Relaxed structures from a DFT study of one Re atom on free-standing monolayer 1H-MoSe2 with one Se vacancy in the upper face

They can include metastable forms and reference structures, such as a clean host or a free molecule. Learned potentials proposed many of the starting structures, and made any amorphous part.

A slab (Mo27ReSe53, net moment 3 μB), relaxed in r2SCAN+rVV10:
81
Lattice="14.8664 8.5831 0 -14.8664 8.5831 0 0 0 17" pbc="T T F"
Re -13.123 7.576 5.86
Se -0.029 0.017 7.591
Se -1.68 2.858 7.748
Se 1.665 2.908 7.696
Se -11.52 8.628 7.69
Se 11.55 8.608 7.748
Se 1.633 14.245 7.69
Se -1.687 14.269 7.696
Se -4.963 2.865 7.811
Se 4.976 2.888 7.792
Se -9.888 5.708 7.764
Se -6.599 5.721 7.818
Se -3.311 5.72 7.816
Se -0.009 5.739 7.792
Se 3.309 5.735 7.807
Se 6.606 5.732 7.818
Se 9.891 5.72 7.792
Se -8.232 8.591 7.797
Se -4.951 8.579 7.828
Se -1.662 8.578 7.819
Se 1.652 8.579 7.817
Se 4.96 8.58 7.828
Se 8.257 8.589 7.816
Se -6.604 11.445 7.817
Se -3.312 11.432 7.807
Se -0.014 11.412 7.792
Se 3.31 11.415 7.797
Se 6.612 11.437 7.818
Mo -1.579 0.91 9.346
Mo 1.581 0.988 9.269
Mo -0.067 15.303 9.27
Mo -0.002 3.787 9.398
Mo 3.289 3.801 9.433
Mo -11.586 6.689 9.354
Mo 11.585 6.69 9.397
Mo -9.904 9.555 9.431
Mo -1.648 12.417 9.433
Mo 1.639 12.381 9.431
Mo -6.609 3.814 9.476
Mo -3.297 3.797 9.456
Mo 6.608 3.823 9.47
Mo -8.271 6.683 9.451
Mo -4.954 6.671 9.484
Mo -1.655 6.667 9.47
Mo 1.648 6.666 9.464
Mo 4.954 6.672 9.481
Mo 8.264 6.682 9.47
Mo -6.607 9.537 9.477
Mo -3.302 9.539 9.482
Mo -0.007 9.531 9.47
Mo 3.302 9.535 9.477
Mo 6.612 9.537 9.483
Mo 9.929 9.538 9.456
Mo -4.95 12.405 9.464
Mo 4.942 12.404 9.451
Se 1.592 2.764 11.045
Se -11.689 8.602 10.984
Se -1.598 14.405 11.045
Se 1.571 14.404 10.984
Se -1.59 2.759 11.059
Se -4.941 2.852 11.124
Se 4.935 2.852 11.106
Se -6.628 5.728 11.128
Se -3.293 5.694 11.131
Se -0.002 5.672 11.097
Se 3.288 5.689 11.118
Se 6.615 5.724 11.135
Se 9.953 5.748 11.097
Se -9.975 5.758 11.07
Se -8.291 8.588 11.115
Se -4.956 8.584 11.14
Se -1.65 8.574 11.135
Se 1.646 8.573 11.129
Se 4.954 8.582 11.14
Se 8.288 8.587 11.131
Se 11.681 8.579 11.059
Se -6.602 11.453 11.129
Se -3.283 11.473 11.119
Se -0.004 11.465 11.106
Se 3.282 11.468 11.115
Se 6.592 11.458 11.128

A slab (Mo27ReSe53, net moment 3 μB), relaxed in r2SCAN+rVV10:
81
Lattice="14.8664 8.5831 0 -14.8664 8.5831 0 0 0 17" pbc="T T F"
Se 2.094 13.853 6.432
Se -0.193 0.365 6.772
Se -9.68 5.593 6.918
Se -11.725 8.482 6.902
Se 4.907 2.845 7.041
Se -1.748 3.049 6.963
Se 1.624 2.958 6.951
Se -8.282 8.565 7.03
Se 3.403 11.287 7.043
Se -0.047 11.402 7.019
Se -6.551 5.702 7.089
Se 3.293 5.721 7.101
Se 6.582 5.708 7.108
Se 9.878 5.714 7.078
Se -3.33 5.791 7.086
Se -0.022 5.782 7.076
Se 4.978 8.532 7.121
Se -4.971 8.608 7.081
Se -1.675 8.605 7.09
Se 1.661 8.564 7.093
Se 8.258 8.563 7.137
Se 11.46 8.585 7.084
Se -6.628 11.45 7.087
Se 6.672 11.364 7.097
Se 9.9 11.44 7.116
Se -3.302 11.492 7.094
Se -1.438 14.469 7.319
Mo 1.042 15.612 7.723
Mo 1.444 1.087 8.536
Mo 3.509 15.055 8.494
Mo -1.734 1.167 8.624
Mo -10.001 9.487 8.635
Mo 1.678 12.346 8.555
Mo -0.042 3.833 8.68
Mo 3.242 3.774 8.713
Mo -3.332 3.887 8.743
Mo -8.243 6.649 8.698
Mo -1.674 6.709 8.75
Mo -6.652 9.529 8.718
Mo 0.004 9.543 8.73
Mo -3.329 9.57 8.745
Mo -8.312 12.365 8.731
Mo 5.013 12.364 8.692
Mo 4.939 6.643 8.779
Mo 8.241 6.642 8.777
Mo 11.459 6.623 8.794
Mo -4.959 6.712 8.756
Mo 1.636 6.672 8.753
Mo 3.322 9.486 8.765
Mo 6.611 9.495 8.793
Mo 9.905 9.54 8.787
Mo -4.973 12.416 8.756
Mo -1.617 12.365 8.763
Mo 8.269 12.387 8.768
Re -0.808 16.095 9.203
Se 1.512 14.465 9.93
Se -11.761 8.479 10.126
Se -8.364 8.574 10.329
Se -9.989 11.344 10.344
Se 0.069 11.481 10.346
Se 3.278 11.485 10.324
Se 1.542 2.773 10.359
Se -4.947 2.881 10.431
Se -1.66 2.913 10.386
Se -6.617 5.74 10.401
Se -0.023 5.713 10.386
Se 3.263 5.661 10.406
Se 6.572 5.663 10.423
Se -3.319 5.772 10.423
Se -4.997 8.62 10.401
Se -1.66 8.619 10.399
Se 1.635 8.576 10.413
Se 8.27 8.555 10.45
Se 11.667 8.592 10.405
Se -6.653 11.421 10.385
Se 6.604 11.429 10.416
Se -3.305 11.456 10.412
Se 4.965 14.274 10.359
Se 9.85 5.695 10.463
Se 4.946 8.548 10.45
Se -1.757 14.269 10.567

A slab (Mo27ReSe53, net moment 3 μB), relaxed in r2SCAN+rVV10:
81
Lattice="14.8664 8.5831 0 -14.8664 8.5831 0 0 0 17" pbc="T T F"
Se -0.035 0.179 6.66
Se -1.7 3.083 6.668
Se 1.658 3.059 6.682
Se -0.015 5.881 6.817
Se -5.16 14.183 6.838
Se -6.575 5.683 6.938
Se 6.539 5.681 6.932
Se -3.344 5.788 6.876
Se 3.307 5.776 6.882
Se -8.326 8.534 6.946
Se 8.282 8.54 6.938
Se 11.564 8.511 6.915
Se -5.022 8.582 6.925
Se 1.664 8.648 6.894
Se 4.987 8.577 6.93
Se -1.692 8.652 6.89
Se -9.965 11.385 6.911
Se -6.711 11.372 6.936
Se -3.399 11.427 6.917
Se 3.376 11.418 6.937
Se 6.677 11.371 6.944
Se 9.92 11.398 6.905
Se -0.006 11.482 6.907
Se -1.807 14.242 6.88
Se 1.814 14.205 6.861
Se 5.132 14.177 6.856
Se -11.639 8.488 6.951
Mo -1.549 1.31 8.343
Mo 1.486 1.302 8.369
Mo -0.021 3.942 8.418
Mo 3.247 3.842 8.514
Mo -3.288 3.852 8.505
Mo -1.673 6.733 8.519
Mo 1.639 6.73 8.523
Mo -3.6 15.019 8.545
Mo 1.172 15.923 8.519
Re -1.188 15.96 8.511
Mo 6.518 3.767 8.59
Mo -8.229 6.615 8.603
Mo 8.203 6.617 8.59
Mo -4.958 6.682 8.58
Mo 4.926 6.676 8.581
Mo -9.999 9.492 8.578
Mo -6.683 9.486 8.604
Mo -3.365 9.537 8.571
Mo 3.335 9.525 8.582
Mo 6.65 9.483 8.609
Mo 9.96 9.499 8.563
Mo -0.015 9.567 8.553
Mo -1.712 12.338 8.564
Mo 1.689 12.336 8.577
Mo 5.059 12.347 8.606
Mo -5.082 12.354 8.588
Mo 8.314 12.351 8.596
Mo 3.577 15 8.573
Se -11.892 8.54 10.091
Se 11.877 8.533 10.073
Se -4.862 2.82 10.216
Se 4.833 2.821 10.219
Se -1.578 2.957 10.157
Se 1.53 2.961 10.172
Se -3.283 5.734 10.196
Se 3.25 5.728 10.199
Se 6.531 5.684 10.247
Se -0.02 5.783 10.152
Se 8.333 8.536 10.248
Se -4.993 8.572 10.25
Se -1.674 8.607 10.205
Se 1.637 8.602 10.211
Se -3.376 11.422 10.231
Se 3.349 11.409 10.243
Se -0.017 11.455 10.22
Se -1.766 14.247 10.209
Se -6.554 5.686 10.254
Se -8.357 8.541 10.254
Se 4.965 8.56 10.257
Se -6.712 11.385 10.258
Se 6.688 11.376 10.27
Se -5.114 14.207 10.316
Se 1.76 14.224 10.257
Se 5.1 14.199 10.34

A slab (Mo27ReSe53, net moment 3 μB), relaxed in r2SCAN+rVV10:
81
Lattice="14.8664 8.5831 0 -14.8664 8.5831 0 0 0 17" pbc="T T F"
Se -2.113 13.864 6.483
Se 0.212 0.381 6.697
Se -1.645 2.979 6.84
Se 9.659 5.58 6.833
Se 11.708 8.47 6.785
Se 1.738 3.069 6.87
Se 8.264 8.557 6.941
Se -3.441 11.262 6.945
Se 0.02 11.386 6.934
Se 9.933 11.419 6.944
Se -6.615 5.699 7.014
Se -3.322 5.72 7.002
Se 6.533 5.696 7.002
Se 0.004 5.788 6.982
Se 3.318 5.793 6.997
Se -5.012 8.519 7.031
Se -11.487 8.575 7.021
Se -8.289 8.558 7.049
Se -1.684 8.56 7.007
Se 1.659 8.598 6.996
Se 4.951 8.605 6.991
Se -9.92 11.435 7.034
Se -6.697 11.354 7.015
Se 6.599 11.441 6.992
Se 3.265 11.489 7.011
Se 4.953 14.286 6.983
Se 1.375 14.479 7.222
Re -1.061 15.706 7.657
Mo -1.467 1.106 8.414
Mo -3.533 15.052 8.403
Mo 1.727 1.207 8.547
Mo 9.988 9.48 8.542
Mo -1.723 12.25 8.485
Mo -3.268 3.773 8.611
Mo 0.024 3.84 8.583
Mo 8.224 6.641 8.61
Mo -0.014 9.526 8.643
Mo 6.631 9.525 8.627
Mo -5.033 12.345 8.61
Mo 8.284 12.355 8.635
Mo 6.576 3.8 8.685
Mo 3.315 3.896 8.658
Mo -8.273 6.634 8.684
Mo -4.969 6.63 8.685
Mo -1.663 6.665 8.658
Mo 1.658 6.708 8.659
Mo 4.944 6.711 8.668
Mo -9.927 9.537 8.705
Mo -6.64 9.481 8.707
Mo -3.359 9.472 8.677
Mo 3.305 9.559 8.656
Mo 1.58 12.377 8.675
Mo 4.949 12.406 8.665
Mo 3.374 15.189 8.705
Mo 0.794 16.125 9.159
Se -1.52 14.429 9.762
Se 11.753 8.479 10.027
Se -1.564 2.776 10.25
Se 8.348 8.57 10.236
Se 9.968 11.34 10.244
Se 1.642 2.94 10.308
Se 4.926 2.88 10.347
Se -6.603 5.652 10.328
Se -3.29 5.652 10.309
Se -0.001 5.715 10.291
Se 6.599 5.738 10.316
Se 3.303 5.779 10.337
Se -11.705 8.585 10.312
Se -1.66 8.563 10.319
Se 1.645 8.608 10.315
Se 4.979 8.619 10.312
Se -6.63 11.418 10.332
Se -3.326 11.445 10.26
Se -0.089 11.448 10.271
Se 3.273 11.45 10.317
Se 6.629 11.415 10.294
Se -4.982 14.266 10.267
Se -8.297 8.543 10.364
Se -4.977 8.527 10.363
Se 4.99 14.268 10.371
Se 1.735 14.254 10.517

A slab (Mo27ReSe53, net moment 3 μB), relaxed in r2SCAN+rVV10:
81
Lattice="14.8664 8.5831 0 -14.8664 8.5831 0 0 0 17" pbc="T T F"
Se 0.077 0.472 6.366
Se -1.901 13.988 6.613
Se 1.705 3.033 6.806
Se -1.713 3.063 6.755
Se 11.657 8.532 6.81
Se -0.008 5.828 6.909
Se 8.274 8.552 6.934
Se 9.897 11.441 6.92
Se -5.081 14.198 6.865
Se -6.647 5.718 7.012
Se 6.583 5.678 6.984
Se -3.358 5.776 6.961
Se 3.326 5.758 6.955
Se -11.586 8.491 7.017
Se -5.018 8.569 7.021
Se -1.685 8.599 6.992
Se 1.669 8.6 6.981
Se 4.97 8.578 6.977
Se -3.36 11.346 6.977
Se -9.922 11.388 6.993
Se -6.659 11.378 7.012
Se 0.043 11.399 6.979
Se 6.589 11.433 7.003
Se 3.275 11.469 7.043
Se 4.903 14.274 7.043
Se -8.329 8.556 7.056
Se 1.343 14.492 7.458
Re -0.859 15.899 7.753
Mo -1.483 1.19 8.325
Mo 1.517 1.096 8.4
Mo -3.386 15.104 8.439
Mo -0.013 3.873 8.489
Mo 9.982 9.509 8.532
Mo -3.303 3.827 8.564
Mo 3.3 3.832 8.591
Mo 8.274 6.639 8.602
Mo -1.671 6.681 8.614
Mo 1.656 6.685 8.611
Mo 4.961 6.671 8.636
Mo -0.003 9.512 8.65
Mo 6.641 9.502 8.626
Mo -1.642 12.285 8.578
Mo -4.99 12.371 8.626
Mo 8.275 12.366 8.632
Mo -8.295 6.635 8.698
Mo -4.986 6.668 8.665
Mo -10.008 9.515 8.679
Mo -6.658 9.503 8.698
Mo -3.351 9.508 8.672
Mo 3.33 9.514 8.655
Mo 1.605 12.305 8.749
Mo -8.292 12.362 8.66
Mo 4.957 12.376 8.702
Mo 3.36 15.161 8.814
Mo 0.728 16.042 9.555
Se -1.434 14.464 9.928
Se 11.798 8.557 10.005
Se -1.585 2.84 10.177
Se 1.564 2.859 10.165
Se -0.007 5.706 10.233
Se 8.365 8.562 10.235
Se 9.971 11.373 10.23
Se 4.887 2.855 10.31
Se -6.6 5.67 10.322
Se -3.301 5.687 10.274
Se 3.292 5.713 10.276
Se 6.62 5.715 10.287
Se -11.863 8.587 10.315
Se -8.344 8.563 10.346
Se -4.989 8.557 10.347
Se -1.667 8.55 10.302
Se 1.66 8.554 10.297
Se 4.998 8.558 10.301
Se -6.629 11.435 10.323
Se -0.066 11.383 10.337
Se 6.653 11.388 10.305
Se -3.309 11.456 10.291
Se -4.917 14.302 10.26
Se 3.321 11.36 10.356
Se 5.027 14.235 10.422
Se 1.845 14.083 10.634

A slab (Mo27ReSe53, net moment 3 μB), relaxed in r2SCAN+rVV10:
81
Lattice="14.8664 8.5831 0 -14.8664 8.5831 0 0 0 17" pbc="T T F"
Se -1.578 13.684 6.186
Se -0.047 0.061 7.127
Se 11.525 8.534 7.194
Se 1.667 2.837 7.314
Se -1.692 2.868 7.291
Se -3.392 11.441 7.336
Se 0.104 11.426 7.32
Se 4.942 2.86 7.403
Se -9.834 5.705 7.384
Se -6.583 5.723 7.399
Se -3.309 5.718 7.373
Se -0.008 5.712 7.362
Se 3.282 5.721 7.392
Se 6.541 5.72 7.42
Se 9.778 5.744 7.394
Se -11.503 8.568 7.362
Se -8.255 8.586 7.409
Se -4.97 8.584 7.389
Se -1.661 8.587 7.363
Se 1.658 8.581 7.382
Se 4.944 8.582 7.417
Se 8.219 8.566 7.429
Se -6.658 11.448 7.406
Se 6.615 11.434 7.411
Se 9.891 11.424 7.385
Se 3.34 11.46 7.392
Se 1.715 14.38 7.419
Re -1.53 15.31 7.786
Mo -1.623 12.493 8.819
Mo -13.249 9.45 8.927
Mo 13.197 9.495 8.852
Mo -0.015 3.75 8.972
Mo -3.296 3.789 9.015
Mo 3.271 3.799 9.034
Mo -1.656 6.669 9.022
Mo 1.627 6.666 9.037
Mo 9.924 9.521 9.048
Mo -3.309 9.561 9.019
Mo -0.006 9.557 9.012
Mo -4.992 12.431 9.032
Mo 1.676 12.422 9.023
Mo -6.596 3.815 9.057
Mo 6.564 3.818 9.078
Mo -11.444 6.649 9.06
Mo -8.221 6.672 9.066
Mo -4.933 6.676 9.051
Mo 4.903 6.671 9.078
Mo 8.166 6.66 9.1
Mo 11.256 6.821 9.111
Mo -9.92 9.543 9.059
Mo -6.612 9.538 9.06
Mo 3.295 9.549 9.054
Mo 6.593 9.54 9.08
Mo 4.983 12.408 9.069
Mo 0.491 15.642 9.173
Se -1.556 14.542 10.326
Se -1.613 2.737 10.608
Se 1.584 2.729 10.632
Se -0.059 11.536 10.589
Se -3.223 11.553 10.583
Se 4.905 2.857 10.722
Se -9.836 5.715 10.744
Se -6.566 5.724 10.721
Se -3.276 5.692 10.691
Se -0.022 5.659 10.659
Se 3.238 5.695 10.715
Se -11.643 8.566 10.683
Se -8.264 8.59 10.722
Se -4.929 8.604 10.702
Se -1.655 8.602 10.672
Se 1.614 8.594 10.689
Se 4.922 8.591 10.73
Se 8.26 8.594 10.727
Se 11.633 8.66 10.74
Se -6.613 11.446 10.708
Se 6.622 11.449 10.731
Se 9.928 11.432 10.696
Se 3.293 11.459 10.707
Se 6.524 5.71 10.757
Se 9.805 5.685 10.8
Se 1.775 14.315 10.814

A slab (Mo27ReSe53, net moment 3 μB), relaxed in r2SCAN+rVV10:
81
Lattice="14.8664 8.5831 0 -14.8664 8.5831 0 0 0 17" pbc="T T F"
Se 1.66 2.992 6.732
Se -1.809 14.175 6.723
Se -1.635 2.797 6.89
Se -6.626 5.683 6.947
Se -3.318 5.663 6.923
Se -0.018 5.73 6.883
Se 6.595 5.721 6.894
Se 3.315 5.775 6.865
Se -11.496 8.54 6.86
Se -4.986 8.516 6.917
Se -1.677 8.544 6.891
Se 11.594 8.548 6.899
Se -8.268 8.552 6.932
Se 1.65 8.589 6.893
Se 4.959 8.607 6.916
Se 8.265 8.58 6.92
Se -9.905 11.435 6.883
Se -6.635 11.396 6.894
Se -3.372 11.358 6.872
Se -0.019 11.407 6.879
Se 9.92 11.404 6.945
Se 3.279 11.45 6.929
Se -5.008 14.27 6.889
Se 1.648 14.294 6.917
Se 6.595 11.443 6.951
Se 4.932 14.294 6.952
Se 0.072 17.052 6.963
Mo 1.798 1.144 8.413
Re -0.229 14.976 8.436
Mo 0.023 3.802 8.511
Mo 3.305 3.864 8.501
Mo 1.649 6.679 8.537
Mo -0.025 9.509 8.546
Mo 13.288 9.469 8.544
Mo -1.725 12.334 8.505
Mo -8.268 12.389 8.547
Mo -4.991 12.351 8.542
Mo -3.307 15.176 8.516
Mo -3.267 3.754 8.577
Mo -4.964 6.625 8.591
Mo -1.666 6.649 8.557
Mo -11.556 6.695 8.619
Mo -8.279 6.651 8.607
Mo 4.95 6.689 8.554
Mo 8.24 6.662 8.559
Mo -9.928 9.541 8.564
Mo -6.62 9.504 8.577
Mo -3.333 9.482 8.556
Mo 3.288 9.538 8.574
Mo 6.61 9.527 8.59
Mo 9.941 9.483 8.579
Mo 1.594 12.388 8.561
Mo 4.925 12.396 8.608
Mo 8.261 12.367 8.606
Mo 0.591 16.776 9.825
Se -1.553 2.761 10.213
Se 1.666 2.905 10.177
Se 4.931 2.891 10.19
Se -3.285 5.665 10.233
Se 0.003 5.698 10.187
Se 3.297 5.732 10.198
Se 6.592 5.711 10.212
Se -4.968 8.542 10.235
Se -1.667 8.549 10.214
Se 11.666 8.504 10.207
Se -8.282 8.582 10.24
Se 1.629 8.568 10.212
Se 4.944 8.578 10.232
Se 8.277 8.553 10.237
Se -6.631 11.425 10.217
Se -3.345 11.392 10.199
Se -0.064 11.41 10.194
Se 3.245 11.442 10.238
Se 9.946 11.389 10.239
Se -1.739 14.209 10.206
Se -4.973 14.269 10.19
Se 1.552 14.346 10.227
Se -6.611 5.691 10.261
Se -11.614 8.62 10.275
Se 6.595 11.424 10.257
Se 4.937 14.293 10.277

A slab (Mo27ReSe53, net moment 3 μB), relaxed in r2SCAN+rVV10:
81
Lattice="14.8664 8.5831 0 -14.8664 8.5831 0 0 0 17" pbc="T T F"
Se -2.232 14.159 6.585
Se 2.229 14.159 6.584
Se -0.001 11.61 6.912
Se -0.001 16.958 6.945
Se -1.663 2.825 6.975
Se 1.661 2.825 6.975
Se -3.301 5.719 7.045
Se -0.001 5.713 7.011
Se 3.299 5.719 7.045
Se -11.529 8.615 6.996
Se -1.664 8.606 6.995
Se 1.662 8.606 6.995
Se 11.526 8.615 6.996
Se -3.472 11.361 6.954
Se 3.47 11.361 6.953
Se -4.948 2.867 7.068
Se 4.946 2.867 7.068
Se -9.759 5.721 7.07
Se -6.571 5.715 7.087
Se 6.569 5.716 7.087
Se 9.757 5.721 7.071
Se -8.251 8.586 7.082
Se -4.99 8.557 7.075
Se 4.988 8.557 7.075
Se 8.249 8.586 7.083
Se -6.678 11.426 7.071
Se 6.676 11.426 7.071
Re -0.001 14.348 7.378
Mo -1.864 12.465 8.501
Mo 1.862 12.465 8.5
Mo -0.001 3.754 8.635
Mo -11.52 6.693 8.631
Mo 11.517 6.693 8.632
Mo -13.253 9.469 8.595
Mo 13.251 9.469 8.596
Mo -0.001 9.621 8.596
Mo -6.576 3.813 8.748
Mo -3.268 3.798 8.693
Mo 3.266 3.798 8.693
Mo 6.574 3.813 8.748
Mo -4.93 6.661 8.737
Mo -1.64 6.692 8.668
Mo 1.638 6.692 8.667
Mo 4.928 6.661 8.737
Mo -9.927 9.543 8.718
Mo -6.626 9.538 8.746
Mo -3.315 9.542 8.68
Mo 3.313 9.542 8.68
Mo 6.623 9.538 8.746
Mo 9.925 9.543 8.719
Mo -5.012 12.37 8.7
Mo 5.01 12.37 8.7
Mo -8.203 6.687 8.753
Mo 8.201 6.687 8.754
Mo -0.001 15.684 9.176
Se -0.001 11.635 10.109
Se -1.586 2.749 10.302
Se 1.584 2.749 10.302
Se -9.906 5.731 10.34
Se -0.001 5.688 10.3
Se 9.904 5.731 10.341
Se -11.655 8.566 10.31
Se -1.599 8.644 10.294
Se 1.597 8.644 10.294
Se 11.653 8.566 10.311
Se -3.3 11.467 10.321
Se 3.298 11.467 10.32
Se -4.902 2.862 10.382
Se 4.9 2.861 10.382
Se -6.567 5.72 10.416
Se -3.24 5.713 10.359
Se 3.238 5.713 10.359
Se 6.565 5.72 10.416
Se -8.283 8.596 10.407
Se -4.93 8.588 10.376
Se 4.927 8.588 10.376
Se 8.28 8.596 10.407
Se -6.629 11.446 10.401
Se 6.627 11.446 10.401
Se -1.734 14.326 10.357
Se 1.731 14.326 10.357

A slab (Mo27ReSe53, net moment 1 μB), relaxed in r2SCAN+rVV10:
81
Lattice="14.8664 8.5831 0 -14.8664 8.5831 0 0 0 17" pbc="T T F"
Se -0.001 0 6.779
Se -1.656 2.893 6.827
Se 1.654 2.893 6.827
Se -11.534 8.57 6.826
Se 11.533 8.57 6.827
Se -1.68 14.286 6.825
Se 1.677 14.285 6.826
Se -4.957 2.861 6.889
Se 4.954 2.861 6.89
Se -9.893 5.711 6.885
Se -6.602 5.721 6.901
Se -3.307 5.728 6.896
Se -0.001 5.744 6.885
Se 3.305 5.728 6.897
Se 6.599 5.721 6.901
Se 9.891 5.711 6.884
Se -8.254 8.582 6.896
Se -4.957 8.583 6.908
Se -1.656 8.589 6.901
Se 1.653 8.589 6.901
Se 4.954 8.583 6.909
Se 8.251 8.582 6.896
Se -6.613 11.438 6.901
Se -3.309 11.439 6.896
Se -0.001 11.444 6.89
Se 3.307 11.438 6.897
Se 6.61 11.438 6.9
Mo -1.652 0.953 8.445
Mo 1.651 0.954 8.444
Mo -0.001 15.258 8.443
Mo -3.292 3.806 8.535
Mo -0.001 3.811 8.511
Mo 3.29 3.806 8.536
Mo -11.567 6.677 8.511
Mo 11.564 6.677 8.51
Mo -9.926 9.53 8.535
Mo 9.923 9.53 8.535
Mo -1.652 12.413 8.535
Mo 1.65 12.413 8.535
Mo -6.604 3.812 8.556
Mo 6.602 3.812 8.556
Mo -8.259 6.674 8.553
Mo -4.954 6.672 8.563
Mo -1.653 6.677 8.553
Mo 1.651 6.678 8.553
Mo 4.952 6.673 8.563
Mo 8.256 6.675 8.553
Mo -6.612 9.535 8.563
Mo -3.304 9.54 8.563
Mo -0.001 9.541 8.556
Mo 3.301 9.54 8.563
Mo 6.61 9.536 8.563
Mo -4.959 12.397 8.553
Mo 4.956 12.396 8.553
Se -1.612 2.803 10.169
Se 1.609 2.803 10.169
Se -4.94 2.851 10.198
Se 4.938 2.851 10.199
Se -9.928 5.731 10.195
Se -6.61 5.719 10.216
Se -3.295 5.703 10.209
Se -0.001 5.703 10.195
Se 3.292 5.704 10.209
Se 6.608 5.719 10.217
Se 9.926 5.731 10.195
Se -11.635 8.576 10.169
Se -8.281 8.583 10.209
Se -4.957 8.583 10.22
Se -1.65 8.583 10.216
Se 1.647 8.583 10.217
Se 4.955 8.583 10.221
Se 8.279 8.583 10.209
Se 11.633 8.576 10.169
Se -6.61 11.447 10.216
Se 6.608 11.446 10.216
Se -3.294 11.462 10.209
Se -0.001 11.463 10.198
Se 3.292 11.462 10.209
Se -1.623 14.37 10.169
Se 1.621 14.37 10.169
Re 0 17.163 10.197

A slab (Mo27ReSe53, net moment 3 μB), relaxed in r2SCAN+rVV10:
81
Lattice="14.8664 8.5831 0 -14.8664 8.5831 0 0 0 17" pbc="T T F"
Se -0.114 0.247 6.639
Se -1.707 3.266 6.562
Se 1.653 2.884 6.823
Se -3.363 5.882 6.842
Se 0.024 5.877 6.827
Se 11.51 8.59 6.828
Se 1.872 14.11 6.768
Se -5.08 14.227 6.841
Se -4.988 2.896 6.851
Se -6.619 5.741 6.907
Se 3.31 5.71 6.907
Se 6.575 5.686 6.939
Se -11.654 8.546 6.908
Se 4.998 8.534 6.935
Se -8.315 8.577 6.933
Se -5.008 8.641 6.915
Se 1.695 8.604 6.912
Se 8.262 8.567 6.915
Se -1.668 8.655 6.892
Se 3.411 11.343 6.917
Se -9.948 11.406 6.929
Se -6.654 11.425 6.943
Se 0.06 11.416 6.932
Se 6.634 11.41 6.928
Se -3.312 11.465 6.926
Se -1.637 14.296 6.888
Se 5.005 14.27 6.939
Mo -1.686 1.497 8.216
Mo 1.461 0.962 8.434
Mo -0.039 3.934 8.408
Re -1.307 16.265 8.442
Mo -3.331 3.95 8.451
Mo -1.667 6.74 8.514
Mo 1.665 6.702 8.548
Mo 9.937 9.572 8.509
Mo -3.547 15.108 8.548
Mo -6.587 3.823 8.56
Mo 3.25 3.793 8.551
Mo 4.944 6.638 8.595
Mo 8.246 6.645 8.584
Mo -8.244 6.67 8.587
Mo -4.984 6.735 8.558
Mo -9.998 9.499 8.578
Mo -6.663 9.534 8.596
Mo 0.016 9.527 8.57
Mo 3.367 9.483 8.598
Mo 6.642 9.503 8.595
Mo -3.334 9.562 8.573
Mo 1.792 12.258 8.594
Mo 5.003 12.348 8.596
Mo -8.305 12.368 8.599
Mo -4.992 12.396 8.593
Mo -1.627 12.358 8.58
Mo 0.413 14.701 8.611
Mo 3.304 15.174 8.573
Se 1.484 2.814 10.122
Se -1.646 3.023 10.113
Se 11.82 8.646 10.061
Se 4.872 2.823 10.233
Se -4.89 2.892 10.166
Se -9.868 5.704 10.235
Se -6.588 5.725 10.233
Se 3.26 5.682 10.228
Se -3.313 5.784 10.178
Se -0.012 5.756 10.154
Se -11.789 8.568 10.15
Se -8.333 8.572 10.249
Se -4.985 8.609 10.242
Se -1.665 8.595 10.212
Se 1.665 8.563 10.236
Se 8.347 8.586 10.218
Se 0.043 11.398 10.238
Se 6.669 11.423 10.245
Se -3.297 11.45 10.24
Se -1.619 14.308 10.195
Se 6.583 5.694 10.253
Se 9.827 5.681 10.316
Se 5.002 8.529 10.263
Se 3.408 11.344 10.282
Se -6.648 11.425 10.255
Se 1.879 14.147 10.438

A slab (Mo27ReSe53, net moment 3 μB), relaxed in r2SCAN+rVV10:
81
Lattice="14.8664 8.5831 0 -14.8664 8.5831 0 0 0 17" pbc="T T F"
Se -1.888 14.151 6.501
Se 0.005 0.084 6.563
Se 1.637 2.915 6.731
Se 11.531 8.607 6.72
Se -1.676 2.854 6.776
Se -0.025 5.736 6.821
Se 3.281 5.728 6.831
Se 6.561 5.699 6.829
Se 9.815 5.689 6.766
Se -11.54 8.511 6.845
Se 8.226 8.583 6.814
Se -9.935 11.401 6.847
Se -6.646 11.405 6.838
Se -3.332 11.398 6.828
Se 0.034 11.447 6.843
Se 9.892 11.453 6.828
Se -6.619 5.717 6.879
Se -3.319 5.714 6.852
Se -8.286 8.568 6.89
Se -4.978 8.563 6.872
Se -1.669 8.583 6.852
Se 1.635 8.591 6.853
Se 4.937 8.582 6.852
Se 6.591 11.446 6.872
Se 3.292 11.454 6.896
Se 1.691 14.302 6.865
Se 4.941 14.296 6.912
Re -0.241 15.289 8.021
Mo 11.536 6.667 8.331
Mo 13.282 9.469 8.348
Mo 1.636 0.959 8.353
Mo -0.017 3.79 8.437
Mo 9.914 9.523 8.444
Mo -1.653 12.44 8.418
Mo -3.298 3.778 8.479
Mo 3.272 3.8 8.465
Mo -4.957 6.658 8.53
Mo -1.663 6.667 8.502
Mo 1.627 6.668 8.493
Mo 4.93 6.663 8.498
Mo 8.229 6.666 8.463
Mo -9.961 9.516 8.531
Mo -6.626 9.527 8.53
Mo -3.317 9.525 8.514
Mo -0.022 9.546 8.508
Mo 3.291 9.521 8.521
Mo 6.601 9.522 8.507
Mo -8.286 12.379 8.497
Mo -4.986 12.391 8.461
Mo 8.26 12.382 8.521
Mo -8.259 6.662 8.551
Mo 1.64 12.415 8.559
Mo 4.957 12.389 8.556
Mo 3.324 15.218 8.628
Mo 0.626 16.242 9.875
Se 11.653 8.545 10.029
Se -1.583 14.467 9.955
Se -1.597 2.721 10.082
Se 1.588 2.791 10.079
Se -0.016 5.675 10.133
Se 3.271 5.693 10.145
Se 6.596 5.713 10.143
Se 9.933 5.744 10.071
Se 8.287 8.562 10.131
Se 9.937 11.396 10.143
Se -3.295 11.492 10.11
Se -0.055 11.48 10.148
Se 4.911 2.867 10.153
Se -9.852 5.697 10.24
Se -6.591 5.697 10.195
Se -3.288 5.673 10.163
Se -11.688 8.599 10.223
Se -8.287 8.587 10.194
Se -4.96 8.577 10.184
Se -1.664 8.575 10.17
Se 1.623 8.569 10.165
Se 4.951 8.558 10.167
Se 3.295 11.403 10.191
Se 6.623 11.41 10.188
Se -6.616 11.456 10.158
Se 1.893 14.162 10.499
